Calculations on monoclinic Mg2Ge3O8 (C2/m) with r2SCAN yield a highest polar longitudinal optical phonon frequency of 782 cm^-1. Calculations on LaMnO4 (P21/c) with r²SCAN+U and HSE06 yield a highest polar longitudinal optical phonon frequency of 912 cm^-1. With PBEsol+U, we obtain for orthorhombic NaEuAsS4 (Ama2) a highest polar longitudinal optical phonon frequency of 414 cm^-1. With r²SCAN and HSE06, we obtain for triclinic Sr2Cu(HSeO3)2(SeO3)2 (P-1) a highest polar longitudinal optical phonon frequency of 3411 cm^-1. Calculations on monoclinic SrLaMnTaO6 (Pc) with r²SCAN+U and HSE06 yield a highest polar longitudinal optical phonon frequency of 759 cm^-1. With r²SCAN and PBEsol, we obtain for GdScS3 (Pnma) a highest polar longitudinal optical phonon frequency of 377 cm^-1. Calculations on monoclinic Co(SCN)2 (C2/m) with r²SCAN+rVV10 and PBEsol+U yield a highest polar longitudinal optical phonon frequency of 2198 cm^-1. Calculations on monoclinic GdBiO4 (P2_1/c) with r²SCAN and HSE06 yield a highest polar longitudinal optical phonon frequency of 668 cm^-1. Calculations on monoclinic SrZnV2O7 (P2_1/c) with r2SCAN yield a highest polar longitudinal optical phonon frequency of 989 cm^-1. Calculations on tetragonal Ag2InBS4 (I-4) with r2SCAN yield a highest polar longitudinal optical phonon frequency of 621 cm^-1. Calculations on TaV2MoO6 (R3) with r²SCAN+U and HSE06 yield a highest polar longitudinal optical phonon frequency of 727 cm^-1. With r2SCAN, we obtain for La2PdO2 (I4/mmm) a highest polar longitudinal optical phonon frequency of 540 cm^-1. Calculations on Sr3ZnPtO6 (R-3c) with r2SCAN yield a highest polar longitudinal optical phonon frequency of 647 cm^-1. Calculations on monoclinic MoOF4 (P2_1/c) with r²SCAN and r²SCAN+rVV10 yield a highest polar longitudinal optical phonon frequency of 1092 cm^-1. With r2SCAN, we obtain for orthorhombic Cu2ZnGeSe2S2 (Pmn2_1) a highest polar longitudinal optical phonon frequency of 374 cm^-1. Calculations on monoclinic K2CN2 (C2/m) with r2SCAN yield a highest polar longitudinal optical phonon frequency of 2098 cm^-1. With r²SCAN+U and HSE06, we obtain for rhombohedral NiTiF6 (R-3) a highest polar longitudinal optical phonon frequency of 730 cm^-1. Calculations on orthorhombic Te2SO7 (Pmn2_1) with r²SCAN and r²SCAN+rVV10 yield a highest polar longitudinal optical phonon frequency of 1197 cm^-1. With r2SCAN, we obtain for wurtzstannite Cu2ZnSnS4 a highest polar longitudinal optical phonon frequency of 362 cm^-1. With r²SCAN+U and HSE06, we obtain for rhombohedral ZnCrTi(PO4)3 (R3c) a highest polar longitudinal optical phonon frequency of 1287 cm^-1. Calculations on Cs2MnSnTe4 (Fddd) with r²SCAN+rVV10 and PBEsol+U yield a highest polar longitudinal optical phonon frequency of 209 cm^-1. Calculations on monoclinic LiSrGaN2 (C2/m) with r2SCAN yield a highest polar longitudinal optical phonon frequency of 737 cm^-1. With r²SCAN and HSE06, we obtain for triclinic CuPtF6 (P-1) a highest polar longitudinal optical phonon frequency of 654 cm^-1. Calculations on rhombohedral NiTi(PO4)2 (R3) with r²SCAN+U and HSE06 yield a highest polar longitudinal optical phonon frequency of 1304 cm^-1.